Relaxed structures from a DFT study of the etch step (*N)2(*NH)Si(OCH3) + HF(g) + H2O(g) → (*N)2SiF(OCH3)···*NH2 + H2O(g) (HF adding across the Si-N back bond (to *NH), with H2O as the proton's relay) on β-Si3N4(0001) with 6.0 NH2 and 6.0 NH per nm²

They can include metastable forms, forms that only their symmetry keeps from distorting, and reference structures, such as a clean host or a free molecule. Many lattices were held, and may come from another functional. Learned potentials proposed many of the starting structures, and made any amorphous part.

A slab (1 C, 1 F, 49 H, 68 N, 2 O and 45 Si atoms), relaxed in r2SCAN+rVV10 with the first 60 atoms held:
166
Lattice="13.1581 0 0 -6.5791 11.3953 0 0 0 25" pbc="T T F"
H 10.907 0.976 6
H 6.859 1.361 6
H 1.971 1.461 6
H 4.328 4.775 6
H 0.28 5.159 6
H 8.55 5.26 6
H -2.251 8.573 6
H 6.859 8.958 6
H 1.971 9.058 6
H 4.546 1.866 6.36
H -0.657 2.727 6.36
H 9.269 3.005 6.359
H -2.033 5.664 6.36
H 5.922 6.525 6.36
H 2.689 6.803 6.359
H 4.546 9.463 6.36
H -0.657 10.323 6.36
H -3.89 10.602 6.359
N 8.772 0 7.197
Si 10.487 0.212 7.197
Si 7.731 1.379 7.197
Si 1.52 2.207 7.197
N -0.203 2.392 7.197
N 4.609 2.426 7.197
N 8.752 2.779 7.197
N 2.193 3.798 7.197
Si 3.908 4.011 7.197
Si 1.152 5.177 7.197
Si 8.099 6.006 7.197
N -1.97 6.225 7.197
N 6.376 6.191 7.197
N 2.173 6.577 7.197
N -4.386 7.597 7.197
Si -2.672 7.809 7.197
Si 7.731 8.975 7.197
Si 1.52 9.804 7.197
N -0.203 9.989 7.197
N 4.609 10.023 7.197
N -4.406 10.375 7.197
N 4.386 0 8.649
N 10.985 1.02 8.649
N 1.97 1.372 8.649
N 6.783 1.406 8.649
Si 5.059 1.591 8.649
Si -1.152 2.42 8.649
Si 9.251 3.586 8.649
N -2.193 3.799 8.649
N 4.406 4.818 8.649
N 0.203 5.205 8.649
N 8.549 5.171 8.649
Si -1.52 5.389 8.649
Si 5.427 6.218 8.649
Si 2.672 7.384 8.649
N 4.386 7.597 8.649
N -2.173 8.617 8.649
N 1.97 8.969 8.649
N 6.782 9.003 8.649
Si 5.059 9.188 8.649
Si -1.152 10.017 8.649
Si -3.908 11.183 8.649
N 8.775 -0.001 10.127
Si 10.492 0.199 10.09
Si 7.736 1.389 10.102
Si 1.511 2.213 10.094
N -0.217 2.391 10.1
N 4.612 2.412 10.093
N 8.766 2.788 10.1
N 2.192 3.802 10.117
Si 3.912 3.999 10.099
Si 1.159 5.191 10.099
Si 8.088 6.005 10.106
N -1.964 6.211 10.093
N 6.362 6.187 10.094
N 2.179 6.593 10.096
N -4.387 7.597 10.125
Si -2.667 7.798 10.101
Si 7.738 8.985 10.1
Si 1.502 9.804 10.103
N -0.221 9.989 10.096
N 4.618 10.011 10.096
N -4.407 10.392 10.095
N 1.956 1.385 11.546
N 6.784 1.4 11.544
N 4.405 4.802 11.549
N 10.998 1.005 11.552
Si 5.067 1.58 11.553
Si -1.153 2.416 11.562
Si 9.247 3.6 11.565
N 0.213 5.216 11.55
N 8.546 5.178 11.558
Si -1.506 5.393 11.557
Si 5.42 6.198 11.556
Si 2.664 7.403 11.559
N -2.174 8.6 11.553
N 1.951 8.975 11.557
N 6.79 9.004 11.551
Si 5.077 9.172 11.552
Si -1.172 10.004 11.558
Si -3.926 11.195 11.563
N -2.185 3.798 11.661
N 4.385 7.591 11.65
N -2.206 11.392 11.651
Si 10.421 0.189 12.946
N 4.553 2.457 12.927
N 8.728 2.719 12.924
N 6.423 6.184 12.936
N -2.005 6.26 12.939
N 2.158 6.548 12.949
N -0.174 9.998 12.944
N 4.552 10.039 12.941
N -4.451 10.328 12.934
Si 7.694 1.367 13.022
Si 1.556 2.228 12.996
N -0.16 2.4 12.985
Si 3.896 4.03 13.013
Si 1.143 5.179 13.01
Si 8.118 5.992 13.034
Si -2.685 7.831 13.02
Si 7.717 8.941 13.016
Si 1.516 9.793 13.026
N 2.189 3.816 13.128
N 2.169 11.393 13.145
N 8.772 7.589 13.168
H -0.43 3.188 13.589
H -2.434 5.625 13.614
H 2.909 6.505 13.639
H 6.081 6.847 13.633
H 4.074 9.404 13.588
H -0.511 10.675 13.632
H 4.276 1.834 13.68
H -3.765 10.385 13.684
H 9.214 2.914 13.799
H 11.982 1.366 14.233
O 2.113 1.446 14.335
N 11.047 0.983 14.448
N 6.709 1.256 14.426
N 4.316 4.919 14.431
N 0.14 5.052 14.41
N -2.259 8.724 14.434
N 6.703 8.818 14.408
N 8.692 5.231 14.459
N 2.119 9.036 14.451
H 5.973 9.499 14.548
H 5.298 5.1 14.593
H -0.542 5.781 14.572
H -1.282 8.924 14.595
H 6.141 2.061 14.652
H 1.811 8.1 14.673
H 0.665 0.037 14.826
H 8.506 4.296 14.793
H 10.405 1.769 14.922
H 11.121 0.27 15.173
H 7.23 0.944 15.242
H 8.902 5.847 15.231
C 1.312 0.786 15.292
H 3.861 4.587 15.272
H 0.625 4.797 15.26
H -2.719 8.417 15.281
H 7.166 8.57 15.272
H 2.111 9.65 15.261
F 9.54 2.561 15.617
H 0.702 1.504 15.858
H 1.974 0.27 15.994
H 9.087 1.194 16.28
O 8.884 0.247 16.527
H 8.768 0.257 17.48

A slab (1 C, 46 H, 68 N, 1 O and 45 Si atoms), relaxed in r2SCAN+rVV10 with the first 60 atoms held:
161
Lattice="13.1581 0 0 -6.5791 11.3953 0 0 0 25" pbc="T T F"
H 10.907 0.976 6
H 6.859 1.361 6
H 1.971 1.461 6
H 4.328 4.775 6
H 0.28 5.159 6
H 8.55 5.26 6
H -2.251 8.573 6
H 6.859 8.958 6
H 1.971 9.058 6
H 4.546 1.866 6.36
H -0.657 2.727 6.36
H 9.269 3.005 6.359
H -2.033 5.664 6.36
H 5.922 6.525 6.36
H 2.689 6.803 6.359
H 4.546 9.463 6.36
H -0.657 10.323 6.36
H -3.89 10.602 6.359
N 8.772 0 7.197
Si 10.487 0.212 7.197
Si 7.731 1.379 7.197
Si 1.52 2.207 7.197
N -0.203 2.392 7.197
N 4.609 2.426 7.197
N 8.752 2.779 7.197
N 2.193 3.798 7.197
Si 3.908 4.011 7.197
Si 1.152 5.177 7.197
Si 8.099 6.006 7.197
N -1.97 6.225 7.197
N 6.376 6.191 7.197
N 2.173 6.577 7.197
N -4.386 7.597 7.197
Si -2.672 7.809 7.197
Si 7.731 8.975 7.197
Si 1.52 9.804 7.197
N -0.203 9.989 7.197
N 4.609 10.023 7.197
N -4.406 10.375 7.197
N 4.386 0 8.649
N 10.985 1.02 8.649
N 1.97 1.372 8.649
N 6.783 1.406 8.649
Si 5.059 1.591 8.649
Si -1.152 2.42 8.649
Si 9.251 3.586 8.649
N -2.193 3.799 8.649
N 4.406 4.818 8.649
N 0.203 5.205 8.649
N 8.549 5.171 8.649
Si -1.52 5.389 8.649
Si 5.427 6.218 8.649
Si 2.672 7.384 8.649
N 4.386 7.597 8.649
N -2.173 8.617 8.649
N 1.97 8.969 8.649
N 6.782 9.003 8.649
Si 5.059 9.188 8.649
Si -1.152 10.017 8.649
Si -3.908 11.183 8.649
N 8.772 0.001 10.131
Si 10.493 0.2 10.102
Si 7.737 1.39 10.101
Si 1.509 2.213 10.094
N -0.218 2.39 10.099
N 4.616 2.413 10.095
N 8.762 2.791 10.095
N 2.193 3.803 10.119
Si 3.913 4 10.099
Si 1.159 5.191 10.099
Si 8.087 6.006 10.101
N -1.964 6.209 10.094
N 6.362 6.19 10.093
N 2.181 6.592 10.095
N -4.386 7.596 10.13
Si -2.665 7.796 10.102
Si 7.737 8.985 10.101
Si 1.504 9.806 10.101
N -0.221 9.991 10.096
N 4.616 10.01 10.095
N -4.402 10.39 10.095
N 1.968 1.388 11.543
N 10.992 1 11.559
N 6.79 1.417 11.553
Si 5.069 1.583 11.554
Si -1.154 2.4 11.567
Si 9.252 3.598 11.556
N 4.415 4.802 11.551
N 0.213 5.219 11.55
N 8.54 5.173 11.553
Si -1.506 5.385 11.557
Si 5.42 6.206 11.555
Si 2.667 7.402 11.556
N 4.386 7.596 11.65
N -2.17 8.599 11.555
N 1.952 8.975 11.554
N 6.792 9.005 11.551
Si 5.075 9.183 11.556
Si -1.169 10.005 11.556
Si -3.921 11.198 11.559
N -2.185 3.792 11.659
N -2.2 11.393 11.652
N 4.555 2.453 12.935
N 8.749 2.724 12.935
N 6.423 6.205 12.938
N -2.013 6.254 12.938
N 2.167 6.535 12.94
N -0.163 10.013 12.938
N 4.561 10.049 12.941
N -4.437 10.328 12.931
Si 10.468 0.225 13.018
Si 7.72 1.363 13.014
Si 1.552 2.228 12.992
N -0.147 2.392 12.964
Si 3.898 4.031 13.012
Si 1.144 5.17 13.008
Si 8.119 6.003 13.016
Si -2.683 7.828 13.02
Si 7.719 8.951 13.016
Si 1.53 9.804 13.016
N 2.195 3.813 13.133
N 8.772 7.593 13.178
N 2.185 11.393 13.176
H 9.506 2.671 13.619
H -0.47 3.104 13.624
H -2.436 5.621 13.619
H 2.926 6.481 13.622
H 6.094 6.895 13.617
H 4.124 9.413 13.611
H -0.51 10.682 13.626
H 4.217 1.825 13.66
H -3.753 10.386 13.682
O 2.109 1.448 14.337
N 10.882 1.137 14.426
N 6.724 1.302 14.428
N 4.325 4.923 14.427
N 0.148 5.069 14.417
N 8.683 5.173 14.424
N -2.242 8.719 14.433
N 6.706 8.842 14.413
N 2.096 8.977 14.425
H 6.006 9.56 14.541
H 11.855 1.364 14.574
H 6.096 2.079 14.587
H 8.374 4.22 14.559
H 5.304 5.138 14.563
H -0.525 5.808 14.568
H 1.788 8.024 14.558
H -1.259 8.907 14.576
H 0.586 0.1 14.772
C 1.283 0.781 15.268
H 10.442 0.814 15.278
H 7.223 1.058 15.274
H 3.897 4.574 15.276
H 0.648 4.839 15.266
H 8.613 5.71 15.279
H -2.683 8.391 15.282
H 7.197 8.645 15.275
H 2.029 9.514 15.28
H 1.92 0.193 15.936
H 0.718 1.502 15.876

A slab (1 C, 1 F, 49 H, 68 N, 2 O and 45 Si atoms), relaxed in r2SCAN+rVV10 with the first 60 atoms held:
166
Lattice="13.1581 0 0 -6.5791 11.3953 0 0 0 25" pbc="T T F"
H 10.907 0.976 6
H 6.859 1.361 6
H 1.971 1.461 6
H 4.328 4.775 6
H 0.28 5.159 6
H 8.55 5.26 6
H -2.251 8.573 6
H 6.859 8.958 6
H 1.971 9.058 6
H 4.546 1.866 6.36
H -0.657 2.727 6.36
H 9.269 3.005 6.359
H -2.033 5.664 6.36
H 5.922 6.525 6.36
H 2.689 6.803 6.359
H 4.546 9.463 6.36
H -0.657 10.323 6.36
H -3.89 10.602 6.359
N 8.772 0 7.197
Si 10.487 0.212 7.197
Si 7.731 1.379 7.197
Si 1.52 2.207 7.197
N -0.203 2.392 7.197
N 4.609 2.426 7.197
N 8.752 2.779 7.197
N 2.193 3.798 7.197
Si 3.908 4.011 7.197
Si 1.152 5.177 7.197
Si 8.099 6.006 7.197
N -1.97 6.225 7.197
N 6.376 6.191 7.197
N 2.173 6.577 7.197
N -4.386 7.597 7.197
Si -2.672 7.809 7.197
Si 7.731 8.975 7.197
Si 1.52 9.804 7.197
N -0.203 9.989 7.197
N 4.609 10.023 7.197
N -4.406 10.375 7.197
N 4.386 0 8.649
N 10.985 1.02 8.649
N 1.97 1.372 8.649
N 6.783 1.406 8.649
Si 5.059 1.591 8.649
Si -1.152 2.42 8.649
Si 9.251 3.586 8.649
N -2.193 3.799 8.649
N 4.406 4.818 8.649
N 0.203 5.205 8.649
N 8.549 5.171 8.649
Si -1.52 5.389 8.649
Si 5.427 6.218 8.649
Si 2.672 7.384 8.649
N 4.386 7.597 8.649
N -2.173 8.617 8.649
N 1.97 8.969 8.649
N 6.782 9.003 8.649
Si 5.059 9.188 8.649
Si -1.152 10.017 8.649
Si -3.908 11.183 8.649
N 8.775 -0.001 10.128
Si 10.492 0.198 10.09
Si 7.737 1.389 10.102
Si 1.511 2.212 10.094
N -0.217 2.393 10.098
N 4.613 2.414 10.093
N 8.765 2.789 10.1
N 2.191 3.802 10.125
Si 3.912 4 10.1
Si 1.158 5.192 10.1
Si 8.087 6.005 10.106
N -1.961 6.213 10.091
N 6.36 6.184 10.095
N 2.179 6.593 10.096
N -4.386 7.595 10.125
Si -2.667 7.799 10.102
Si 7.738 8.982 10.1
Si 1.502 9.804 10.103
N -0.221 9.99 10.096
N 4.619 10.01 10.096
N -4.406 10.39 10.094
N 1.957 1.384 11.549
N 6.788 1.402 11.547
N 6.79 8.993 11.548
Si 5.079 9.169 11.55
N 4.377 0.001 11.648
N 11 1.006 11.55
Si 5.072 1.583 11.552
Si -1.159 2.422 11.555
Si 9.244 3.603 11.565
N 4.4 4.802 11.554
N 0.214 5.217 11.554
N 8.54 5.178 11.56
Si -1.507 5.397 11.556
Si 5.418 6.198 11.558
Si 2.664 7.403 11.558
N 4.384 7.59 11.648
N -2.175 8.603 11.553
N 1.951 8.976 11.558
Si -1.171 10.006 11.559
Si -3.921 11.192 11.559
N -2.189 3.803 11.653
Si 10.431 0.186 12.945
N 4.557 2.459 12.928
N 8.734 2.719 12.926
N 6.42 6.19 12.94
N -2.012 6.265 12.934
N 2.161 6.545 12.948
N -0.169 10.002 12.942
N 4.557 10.036 12.935
N -4.455 10.326 12.917
Si 7.701 1.367 13.024
Si 1.543 2.226 12.987
N -0.168 2.424 12.974
Si 3.893 4.029 13.019
Si 1.141 5.182 13.017
Si 8.117 5.995 13.036
Si -2.69 7.838 13.024
Si 7.716 8.948 13.018
Si 1.521 9.795 13.028
N 8.757 0 13.149
N 2.183 3.811 13.164
N 8.767 7.592 13.17
H -0.441 3.213 13.573
H -2.439 5.629 13.611
H 2.912 6.509 13.639
H 6.076 6.855 13.633
H 4.102 9.401 13.597
H -0.514 10.666 13.638
H 4.276 1.826 13.671
H -3.875 10.501 13.731
H 9.232 2.908 13.796
H 12.022 1.344 14.206
O 2.043 1.352 14.297
N 11.086 0.97 14.441
N 6.718 1.262 14.43
N 4.325 4.92 14.431
N 0.128 5.071 14.411
N -2.251 8.717 14.44
N 6.714 8.851 14.42
N 8.689 5.231 14.46
N 2.118 9.035 14.453
H 5.306 5.11 14.587
H -0.555 5.802 14.556
H -1.272 8.901 14.61
H 6.047 9.592 14.577
H 6.152 2.069 14.653
H 1.803 8.102 14.677
H 8.514 4.292 14.786
H 10.459 1.766 14.92
H 11.161 0.255 15.164
H 7.239 0.95 15.245
H 8.908 5.843 15.231
H 3.863 4.627 15.282
H 0.599 4.82 15.27
H -2.731 8.437 15.284
H 7.196 8.597 15.272
H 2.114 9.651 15.262
C 1.757 1.794 15.607
F 9.601 2.568 15.612
H 0.675 1.879 15.782
H 2.208 2.775 15.811
H 2.166 1.066 16.311
H 9.116 1.207 16.271
O 8.894 0.266 16.523
H 8.788 0.283 17.477

A slab (1 C, 1 F, 49 H, 68 N, 2 O and 45 Si atoms), relaxed in r2SCAN+rVV10 with the first 60 atoms held:
166
Lattice="13.1581 0 0 -6.5791 11.3953 0 0 0 25" pbc="T T F"
H 10.907 0.976 6
H 6.859 1.361 6
H 1.971 1.461 6
H 4.328 4.775 6
H 0.28 5.159 6
H 8.55 5.26 6
H -2.251 8.573 6
H 6.859 8.958 6
H 1.971 9.058 6
H 4.546 1.866 6.36
H -0.657 2.727 6.36
H 9.269 3.005 6.359
H -2.033 5.664 6.36
H 5.922 6.525 6.36
H 2.689 6.803 6.359
H 4.546 9.463 6.36
H -0.657 10.323 6.36
H -3.89 10.602 6.359
N 8.772 0 7.197
Si 10.487 0.212 7.197
Si 7.731 1.379 7.197
Si 1.52 2.207 7.197
N -0.203 2.392 7.197
N 4.609 2.426 7.197
N 8.752 2.779 7.197
N 2.193 3.798 7.197
Si 3.908 4.011 7.197
Si 1.152 5.177 7.197
Si 8.099 6.006 7.197
N -1.97 6.225 7.197
N 6.376 6.191 7.197
N 2.173 6.577 7.197
N -4.386 7.597 7.197
Si -2.672 7.809 7.197
Si 7.731 8.975 7.197
Si 1.52 9.804 7.197
N -0.203 9.989 7.197
N 4.609 10.023 7.197
N -4.406 10.375 7.197
N 4.386 0 8.649
N 10.985 1.02 8.649
N 1.97 1.372 8.649
N 6.783 1.406 8.649
Si 5.059 1.591 8.649
Si -1.152 2.42 8.649
Si 9.251 3.586 8.649
N -2.193 3.799 8.649
N 4.406 4.818 8.649
N 0.203 5.205 8.649
N 8.549 5.171 8.649
Si -1.52 5.389 8.649
Si 5.427 6.218 8.649
Si 2.672 7.384 8.649
N 4.386 7.597 8.649
N -2.173 8.617 8.649
N 1.97 8.969 8.649
N 6.782 9.003 8.649
Si 5.059 9.188 8.649
Si -1.152 10.017 8.649
Si -3.908 11.183 8.649
N 8.773 0.003 10.133
Si 10.495 0.201 10.103
Si 7.739 1.392 10.102
Si 1.51 2.211 10.096
N -0.217 2.39 10.099
N 4.618 2.418 10.092
N 8.763 2.792 10.095
N 2.191 3.802 10.13
Si 3.913 4.003 10.102
Si 1.158 5.193 10.102
Si 8.083 6.003 10.102
N -1.963 6.213 10.093
N 6.358 6.184 10.095
N 2.177 6.593 10.095
N 8.771 7.592 10.12
Si -2.67 7.798 10.096
Si 7.733 8.979 10.102
Si 1.505 9.807 10.101
N -0.219 9.991 10.094
N 4.616 10.011 10.093
N -4.396 10.382 10.099
N -2.181 8.611 11.545
N 6.786 8.984 11.545
N 4.389 0.008 11.639
N 10.994 1.003 11.559
N 1.974 1.387 11.55
N 6.796 1.428 11.557
Si 5.075 1.593 11.552
Si -1.16 2.406 11.563
Si 9.25 3.6 11.556
N 4.405 4.805 11.556
N 0.213 5.223 11.557
N 8.531 5.171 11.558
Si -1.506 5.391 11.554
Si 5.41 6.212 11.555
Si 2.663 7.407 11.555
N 4.378 7.599 11.641
N 1.946 8.977 11.556
Si 5.076 9.182 11.553
Si -1.166 10.011 11.553
Si -3.91 11.191 11.558
N -2.187 3.8 11.656
N 4.554 2.463 12.931
N 8.767 2.723 12.941
N 6.407 6.222 12.939
N -2.022 6.267 12.93
N 2.168 6.538 12.939
N -0.16 10.028 12.937
N 4.566 10.05 12.933
N -4.439 10.333 12.934
Si 10.478 0.222 13.022
Si 7.727 1.366 13.018
Si 1.544 2.237 12.979
N -0.15 2.42 12.955
Si 3.894 4.039 13.024
Si 1.137 5.182 13.022
Si 8.102 6.014 13.012
Si -2.71 7.833 13.002
Si 7.701 8.966 13.028
Si 1.536 9.808 13.021
N 8.755 7.604 13.138
N 8.771 0.002 13.181
N 2.186 3.816 13.177
H 4.218 1.827 13.649
H 9.538 2.645 13.608
H -0.478 3.132 13.612
H -2.414 5.628 13.62
H 2.924 6.495 13.624
H 6.078 6.916 13.613
H 4.179 9.415 13.632
H -0.488 10.721 13.611
H -4.395 10.919 13.763
O 2.073 1.348 14.282
N 10.91 1.135 14.422
N 6.718 1.309 14.424
H 8.359 4.192 14.435
N 4.322 4.929 14.433
N 0.135 5.106 14.427
H -1.193 8.839 14.438
N 6.746 8.891 14.443
N 2.091 8.98 14.428
N 8.6 5.179 14.457
N -2.168 8.553 14.492
H 11.887 1.353 14.558
H 6.102 2.098 14.569
H 5.292 5.169 14.586
H -0.533 5.852 14.571
H 1.781 8.028 14.572
H 6.076 9.615 14.649
H -2.711 9.369 14.758
H 10.474 0.831 15.283
H 7.223 1.091 15.275
H 3.862 4.649 15.289
H 0.633 4.913 15.287
H 8.145 5.618 15.258
H 7.177 8.49 15.271
H 2.047 9.516 15.284
C 1.683 1.696 15.602
H 1.218 2.688 15.645
H -3.066 5.897 15.698
H -2.486 7.344 15.687
H 0.969 0.958 15.985
H 2.565 1.698 16.249
O -2.799 6.613 16.306
H 9.006 7.062 16.613
F 8.032 7.278 16.677

A slab (1 C, 46 H, 68 N, 1 O and 45 Si atoms), relaxed in r2SCAN+rVV10 with the first 60 atoms held:
161
Lattice="13.1581 0 0 -6.5791 11.3953 0 0 0 25" pbc="T T F"
H 10.907 0.976 6
H 6.859 1.361 6
H 1.971 1.461 6
H 4.328 4.775 6
H 0.28 5.159 6
H 8.55 5.26 6
H -2.251 8.573 6
H 6.859 8.958 6
H 1.971 9.058 6
H 4.546 1.866 6.36
H -0.657 2.727 6.36
H 9.269 3.005 6.359
H -2.033 5.664 6.36
H 5.922 6.525 6.36
H 2.689 6.803 6.359
H 4.546 9.463 6.36
H -0.657 10.323 6.36
H -3.89 10.602 6.359
N 8.772 0 7.197
Si 10.487 0.212 7.197
Si 7.731 1.379 7.197
Si 1.52 2.207 7.197
N -0.203 2.392 7.197
N 4.609 2.426 7.197
N 8.752 2.779 7.197
N 2.193 3.798 7.197
Si 3.908 4.011 7.197
Si 1.152 5.177 7.197
Si 8.099 6.006 7.197
N -1.97 6.225 7.197
N 6.376 6.191 7.197
N 2.173 6.577 7.197
N -4.386 7.597 7.197
Si -2.672 7.809 7.197
Si 7.731 8.975 7.197
Si 1.52 9.804 7.197
N -0.203 9.989 7.197
N 4.609 10.023 7.197
N -4.406 10.375 7.197
N 4.386 0 8.649
N 10.985 1.02 8.649
N 1.97 1.372 8.649
N 6.783 1.406 8.649
Si 5.059 1.591 8.649
Si -1.152 2.42 8.649
Si 9.251 3.586 8.649
N -2.193 3.799 8.649
N 4.406 4.818 8.649
N 0.203 5.205 8.649
N 8.549 5.171 8.649
Si -1.52 5.389 8.649
Si 5.427 6.218 8.649
Si 2.672 7.384 8.649
N 4.386 7.597 8.649
N -2.173 8.617 8.649
N 1.97 8.969 8.649
N 6.782 9.003 8.649
Si 5.059 9.188 8.649
Si -1.152 10.017 8.649
Si -3.908 11.183 8.649
N 8.773 0.002 10.133
Si 10.494 0.201 10.103
Si 7.739 1.393 10.102
Si 1.51 2.213 10.095
N -0.216 2.39 10.098
N 4.618 2.417 10.093
N 8.763 2.793 10.096
N 2.193 3.803 10.129
Si 3.914 4.002 10.101
Si 1.157 5.193 10.101
Si 8.085 6.006 10.1
N -1.961 6.213 10.093
N 6.359 6.185 10.094
N 2.179 6.593 10.095
N 8.771 7.594 10.118
Si -2.668 7.8 10.102
Si 7.735 8.978 10.099
Si 1.504 9.807 10.101
N -0.22 9.989 10.095
N 4.616 10.011 10.093
N -4.399 10.384 10.099
N 1.977 1.39 11.549
N 6.786 8.982 11.543
N 4.389 0.006 11.639
N 10.995 1.003 11.559
N 6.795 1.424 11.555
Si 5.076 1.589 11.551
Si -1.161 2.409 11.561
Si 9.247 3.606 11.558
N 4.408 4.803 11.557
N 0.213 5.22 11.555
N 8.533 5.176 11.552
Si -1.508 5.394 11.557
Si 5.418 6.208 11.557
Si 2.667 7.405 11.554
N 4.384 7.595 11.648
N -2.184 8.609 11.553
N 1.953 8.977 11.554
Si 5.075 9.181 11.552
Si -1.169 10.003 11.556
Si -3.908 11.194 11.555
N -2.189 3.801 11.655
N 4.554 2.458 12.932
N 8.749 2.731 12.939
N 6.421 6.207 12.941
N -2.009 6.267 12.933
N 2.172 6.537 12.94
N -0.156 10.023 12.932
N 4.565 10.049 12.936
N -4.447 10.342 12.93
Si 10.476 0.226 13.019
Si 7.726 1.366 13.016
Si 1.543 2.239 12.976
N -0.151 2.422 12.955
Si 3.895 4.035 13.021
Si 1.138 5.182 13.018
Si 8.122 6.016 13.013
Si -2.69 7.834 13.035
Si 7.713 8.965 13.011
Si 1.536 9.809 13.016
N 8.762 7.61 13.142
N 8.771 0.002 13.181
N 2.188 3.817 13.175
H 9.502 2.692 13.627
H -0.475 3.142 13.605
H -2.418 5.639 13.627
H 2.93 6.49 13.622
H 6.087 6.892 13.621
H 4.147 9.414 13.618
H -0.503 10.685 13.626
H 4.238 1.825 13.661
H -4.366 10.912 13.766
O 2.057 1.36 14.297
N 10.909 1.135 14.423
N 6.724 1.305 14.429
N 4.334 4.925 14.431
N 0.139 5.106 14.427
N 8.702 5.204 14.418
N 6.735 8.906 14.43
N 2.096 8.98 14.426
H 11.883 1.376 14.543
H -0.545 5.844 14.546
N -2.178 8.53 14.522
H -1.197 8.785 14.535
H 6.12 2.101 14.588
H 8.387 4.264 14.607
H 5.312 5.146 14.562
H 1.778 8.03 14.562
H 6.055 9.638 14.58
H -2.716 9.332 14.827
H 10.492 0.812 15.286
H 7.234 1.07 15.271
H 3.899 4.611 15.289
H 0.652 4.948 15.285
H 8.769 5.768 15.254
H 7.223 8.652 15.278
H 2.027 9.519 15.28
C 1.446 1.581 15.558
H 0.947 2.557 15.608
H 0.701 0.801 15.758
H 2.211 1.543 16.339

A slab (1 C, 1 F, 49 H, 68 N, 2 O and 45 Si atoms), relaxed in r2SCAN+rVV10 with the first 60 atoms held:
166
Lattice="13.1581 0 0 -6.5791 11.3953 0 0 0 25" pbc="T T F"
H 10.907 0.976 6
H 6.859 1.361 6
H 1.971 1.461 6
H 4.328 4.775 6
H 0.28 5.159 6
H 8.55 5.26 6
H -2.251 8.573 6
H 6.859 8.958 6
H 1.971 9.058 6
H 4.546 1.866 6.36
H -0.657 2.727 6.36
H 9.269 3.005 6.359
H -2.033 5.664 6.36
H 5.922 6.525 6.36
H 2.689 6.803 6.359
H 4.546 9.463 6.36
H -0.657 10.323 6.36
H -3.89 10.602 6.359
N 8.772 0 7.197
Si 10.487 0.212 7.197
Si 7.731 1.379 7.197
Si 1.52 2.207 7.197
N -0.203 2.392 7.197
N 4.609 2.426 7.197
N 8.752 2.779 7.197
N 2.193 3.798 7.197
Si 3.908 4.011 7.197
Si 1.152 5.177 7.197
Si 8.099 6.006 7.197
N -1.97 6.225 7.197
N 6.376 6.191 7.197
N 2.173 6.577 7.197
N -4.386 7.597 7.197
Si -2.672 7.809 7.197
Si 7.731 8.975 7.197
Si 1.52 9.804 7.197
N -0.203 9.989 7.197
N 4.609 10.023 7.197
N -4.406 10.375 7.197
N 4.386 0 8.649
N 10.985 1.02 8.649
N 1.97 1.372 8.649
N 6.783 1.406 8.649
Si 5.059 1.591 8.649
Si -1.152 2.42 8.649
Si 9.251 3.586 8.649
N -2.193 3.799 8.649
N 4.406 4.818 8.649
N 0.203 5.205 8.649
N 8.549 5.171 8.649
Si -1.52 5.389 8.649
Si 5.427 6.218 8.649
Si 2.672 7.384 8.649
N 4.386 7.597 8.649
N -2.173 8.617 8.649
N 1.97 8.969 8.649
N 6.782 9.003 8.649
Si 5.059 9.188 8.649
Si -1.152 10.017 8.649
Si -3.908 11.183 8.649
N 8.772 0.002 10.127
Si 10.493 0.201 10.102
Si 7.739 1.39 10.101
Si 1.507 2.213 10.093
N -0.219 2.389 10.1
N 4.617 2.415 10.096
N 8.76 2.792 10.095
N 2.195 3.802 10.118
Si 3.911 3.998 10.087
Si 1.156 5.191 10.101
Si 8.088 6.004 10.102
N -1.968 6.208 10.093
N 6.361 6.188 10.095
N 2.183 6.59 10.099
N 8.771 7.594 10.128
Si -2.667 7.796 10.102
Si 7.737 8.983 10.101
Si 1.506 9.805 10.107
N -0.221 9.988 10.096
N 4.619 10.012 10.093
N -4.404 10.39 10.095
N 1.972 1.39 11.54
N 4.416 4.806 11.546
N 0.208 5.201 11.545
N 10.992 1 11.557
N 6.789 1.419 11.553
Si 5.074 1.574 11.55
Si -1.158 2.401 11.569
Si 9.246 3.596 11.561
N 8.525 5.169 11.558
Si -1.508 5.383 11.556
Si 5.419 6.221 11.552
Si 2.662 7.406 11.563
N 4.384 7.6 11.648
N -2.18 8.6 11.554
N 1.959 8.981 11.56
N 6.791 8.996 11.55
Si 5.075 9.188 11.555
Si -1.167 9.997 11.559
Si -3.921 11.196 11.558
N 10.967 3.791 11.66
N -2.199 11.391 11.652
N 4.552 2.448 12.938
N 8.74 2.723 12.94
Si 3.85 3.998 12.944
N -2.015 6.257 12.931
N 2.148 6.531 12.927
N -0.162 9.991 12.936
N 4.569 10.052 12.94
N -4.448 10.333 12.927
Si 10.468 0.225 13.018
Si 7.719 1.352 13.015
Si 1.54 2.215 12.991
N -0.154 2.387 12.97
Si 1.119 5.179 13.02
Si 8.118 6.003 13.022
N 6.405 6.205 12.96
Si -2.687 7.827 13.023
Si 7.717 8.959 13.018
Si 1.531 9.795 13.038
N 2.177 3.812 13.123
N 8.763 7.593 13.175
N 2.187 11.392 13.163
H 4.163 1.812 13.632
H 9.503 2.662 13.617
H -0.468 3.108 13.627
H -2.393 5.625 13.637
H 6.119 6.96 13.595
H 4.133 9.414 13.608
H -0.526 10.622 13.649
H -3.804 10.442 13.706
H 2.65 6.726 13.795
O 2.147 1.412 14.295
H 5.452 5.054 14.292
N 10.878 1.137 14.425
N 6.72 1.274 14.422
N 0.15 5.042 14.431
N 8.669 5.17 14.428
N -2.246 8.709 14.44
N 6.71 8.847 14.415
N 4.477 4.769 14.459
N 2.092 9.058 14.473
H 11.848 1.367 14.585
H 6.073 2.027 14.598
H 8.397 4.206 14.556
H -0.487 5.801 14.629
H -1.258 8.853 14.605
H 6.011 9.562 14.558
H 2.002 8.11 14.805
H 3.911 5.638 14.885
H 0.654 0.229 15.12
H 4.419 4.078 15.21
H 2.361 9.678 15.222
H 10.417 0.846 15.276
H 7.191 0.982 15.268
H 0.687 4.785 15.257
H 8.626 5.697 15.29
H -2.709 8.39 15.281
H 7.193 8.618 15.273
C 1.37 1.009 15.407
F 3.137 6.546 15.543
H 0.838 1.861 15.848
H 2.046 0.601 16.163
H 2.565 5.279 16.337
O 2.301 4.365 16.626
H 2.194 4.423 17.579
